Simulation summary

When HfZrCu3 (Cmcm) is calculated with PET-MAD-S 1.6 (machine-learned potential), the Voigt–Reuss–Hill shear modulus is 39.86 GPa, the VRH-averaged elastic modulus E is 107.5 GPa, the ν (Hill average) is 0.349, the longitudinal sound speed in the polycrystalline material is 4.224 km/s, the isotropic aggregate VS is 2.034 km/s and the Debye temperature from elastic wave velocities is 270.9 K.

We ran SevenNet-0 (machine-learned potential) on Hf2NiSi2 (C2/m) and found that its Voigt–Reuss–Hill shear modulus is 46.00 GPa, its VRH-averaged elastic modulus E is 126.3 GPa, its ν (Hill average) is 0.373, its longitudinal sound speed in the polycrystalline material is 4.761 km/s, its isotropic aggregate VS is 2.144 km/s and its Debye temperature from elastic wave velocities is 287.7 K.